{"compound": "Ti7O13", "space_group": "P-1", "method": "derived from Berry phases for the Born charges (r²SCAN+U)", "largest principal value of Z*(Ti) [e]": 8.51}